Simulation summary

Task: estimate the DFT-r2SCAN result for cleavage through a sheet of interstitial O in the (001) plane of MoSi2 (molybdenum silicide) (space group I4/mmm) (C11b, O areal density 2.44 atoms/nm², i.e. 1 per 4 primitive cells of the cleavage plane, no net charge, cleavage between layers separated by 1.33 Å, symmetric Si termination).
Answer: rigid separation energy (at a rigid opening of 2.2 Å) 3.864 J/m² and rigid separation energy (rigidly separated, far apart) 4.162 J/m²

Q: What does DFT-r2SCAN give for interstitial Cu at the Ga core of the Frank partial of vacancy type in GaAs (gallium arsenide) (space group F-43m) (b = 1/3⟨111⟩, ξ = ⟨110⟩, SF plane (111), best core geometry from the search, supercell length 16.0 Å per defect along the line)?
A: The distance from Cu to its nearest atom (at the core, charge +1) is 2.37 Å, the Löwdin charge of Cu (at the core, charge +1) is 0.83 e, the distance of its best site from the core's centre (charge +1) is 1.3 Å and the excess Voronoi volume of its best site in the clean core (charge +1) is 3.0 %.

Q: What does DFT-r2SCAN give for He trapped at a vacancy of N in Ta2N (space group P-31m) (the lowest of the inequivalent N sites, He next to 3 Ta) (remark: not checked against measurements)?
A: The binding energy of interstitial He to the vacancy (positive if they attract, without zero-point energy) is 1.16 eV and the binding energy of interstitial He to the vacancy (positive if they attract, with zero-point energy) is 1.15 eV.

Q: What does RPBE ΔSCF on r2SCAN+rVV10 geometries give for a surface Co atom (bonded to 9 Co, and to C and Ga of the adsorbate; 0.2 Å above the adsorbate-free surface's top heavy atom) beside intact adsorbed GaMe3 on bare Co(0001) (coverage 1.19 per nm²) (remark: its lab check passed, but had no case like this; at best metastable, as a reacted form is lower; about the mean of a spin-split line)?
A: The core-level Co 2p3/2 binding-energy shift (relative to the substrate's own line) is -0.17 eV.

Task: estimate the PBEsol at r2SCAN's lattice result for a vacancy of La next to interstitial H in hexagonal La2O3 (space group P-3m1) (charge -2, C1 but nearly Cs symmetry, local vibrational mode: the highest of 3, mainly a stretch of O-H).
Answer: harmonic wavenumber 3624 cm-1

Q: What does DFT-HSE06 give for F on O's site next to Sr on Hf's site in HfZrO4 (space group Pc) (polar orthorhombic phase, Hf and Zr in alternate (001) planes, charge 0, spin 1/2, on the O site with 2 Hf and 1 Zr at a mean 2.11 Å, about C1 symmetry, nucleus: F with 1 Zr at 2.15 Å, 1 Hf at 2.17 Å, 1 Sr at 2.25 Å and 1 O at 2.35 Å, part of the defect, 5.23 Å from the atom with the most spin) (remark: this charge is never the stable one; the defect's images may have set the spin's place; in a test radical the isotropic part was over 25% off the all-electron value)?
A: The isotropic ¹⁹F hyperfine coupling a is -0.31 MHz and the axial ¹⁹F hyperfine coupling b (A∥ = a + 2b) is 2.23 MHz.

Q: What does r2SCAN+rVV10 give for the Ir(100) surface carrying 13.6 adsorbed fluorine atoms per nm², with no termination before adsorption (lateral cell area of 1.18 nm²)?
A: The number of broken back bonds in the cell is 0.

Task: estimate the LAK on r2SCAN geometries result for the metal atom (of those within 4 Å) whose 1s level changes most at an O vacancy (charge +2) in a-InGaZnO (In:Ga:Zn = 1:1:4) (remark: such values missed their lab check, which had only other elements; a learned potential made the glass; some sites include a lasting rearrangement of the glass).
Answer: size of the quadrupole coupling C_Q of ¹¹⁵In (mean over 6 sites where that is In) 269 MHz, size of the quadrupole coupling C_Q of ¹¹⁵In (lowest of 6 sites where that is In) 185 MHz, size of the quadrupole coupling C_Q of ¹¹⁵In (highest of 6 sites where that is In) 328 MHz and scatter (1σ) of the size of the quadrupole coupling C_Q of ¹¹⁵In (over 6 sites where that is In) 61 MHz

Q: What does DFT-PBEsol give for Fe_2 cluster on α-cristobalite SiO2(101) functionalized with F at 4.9 per nm² (lowest-energy structure found, unreacted with the surface) (remark: the same calculation in r2SCAN+rVV10 missed its lab check; rests on an intact structure that is metastable against reacting with the surface; a cluster changed between flat and heaped in this method; the heaped form may be barely stable, or a saddle; the flat form isn't level)?
A: The binding energy per atom against isolated adatoms (positive if bound) is 1.73 eV, the energy to detach one atom as an isolated adatom is 3.47 eV, the energy per atom relative to the bulk metal is 3.83 eV and the binding energy per atom against free atoms (positive if bound) is 1.83 eV.

Task: estimate the r2SCAN+rVV10//rev-vdW-DF2 result for the reaction Ru(CH2CHCHCH2)(PhEt)(g) + 4 CH3OH(g) → Ru(s) + 6 C2H4(g) + 4 HCHO(g) (PhEt: ethylbenzene) (remark: this method missed its lab check, putting depositions too far uphill).
Answer: electronic reaction energy 6.42 eV, reaction free energy with each gas at 1 bar (200 °C) 1.81 eV, reaction free energy with each gas at 1 bar (300 °C) 0.99 eV and reaction free energy with each gas at 1 bar (400 °C) 0.19 eV

Task: estimate the r2SCAN+rVV10 result for the etch step PF3(g) → F (on 1 Sn) + PF2 (on 1 O and 1 Sn) (PF3 breaking its P-F bond) on bare rutile SnO2(110) (1.29 nm² cell) (remark: sensitive to the slab's thickness).
Answer: F-P distance at the transition state (a bond that the reaction breaks) 2.16 Å

Q: What does optB88-vdW on rev-vdW-DF2 geometries give for an ordered monolayer of the carboxylic acid C19H38O2 (R-COOH → RCOO* + H*, R = octadecyl, H* on a surface anion) on clean rutile GeO2(110) (coverage 2.8 molecules nm⁻², 1 per surface cell) (remark: this kind of calculation missed its lab check; sensitive to the slab's thickness; such changes were mostly too negative)?
A: The change in work function on coating (the step in the vacuum level, with no band bending) is -2.52 eV.

Task: estimate the binary-encounter-Bethe (BEB) theory on Hartree-Fock orbitals with an ωB97M-V threshold result for gaseous InOF (name: fluorooxoindium) (remark: this method missed its lab check).
Answer: peak total electron-impact ionization cross section 6.78 Å²

Task: estimate the RPBE//rev-vdW-DF2 result for (CH3)3CNH2 adsorbed on Mo(110) precovered with 1.7 PhEt per nm² (1.75 nm² cell, PhEt: ethylbenzene) (remark: the same calculation in rev-vdW-DF2 missed its lab check on clean surfaces; the search may have missed a lower arrangement of the layer).
Answer: adsorption energy (negative if bound) 0.07 eV

Task: estimate the HISS result for V_N near the Si3N4/GaN interface on the polar faces of GaN (1.2 Å into amorphous Si3N4 from interface 1 (Ga face, (0001), of GaN)) (remark: one site in one model; shallow levels aren't counted).
Answer: stable charge with the Fermi level at the VBM of GaN 3 e and stable charge with the Fermi level at the CBM of GaN -1 e

Q: What does DFT-PBEsol give for Pca2₁ Hf0.5Zr0.5O2 with 6.25% Lu on cation sites, compensated by vacancies on 1.56% of O sites (Hf15Zr15Lu2O63 SQS (one configuration), (111) film strained biaxially by +2%, collective polarization reversal with role reversal of polar and spacer layers) (remark: not checked against measurements)?
A: The switching barrier is 28.2 meV per formula unit, the energy of the reversed state relative to the start, with the dopants left in place is 6.6 meV per formula unit and the spontaneous polarization (half the charge switched along c) is 44.1 μC/cm².